First-principles data

crystal, case, theory, remark, ¹⁹⁵Pt dipolar hyperfine constant A_dip (A∥ = A_iso + 2A_dip) [MHz]
diamond cubic elemental silicon, "(As(Si) + Pt(Si)) complex, charge 0, spin 1/2, about Cs symmetry, nucleus: Pt with 3 Si at 2.31 to 2.33 Å and 1 As at 2.43 Å, part of the defect and with the most spin", PBEsol on HSE06 geometries, "transition-metal guests' couplings missed their lab check; the orbital term is left out, and may be large", 204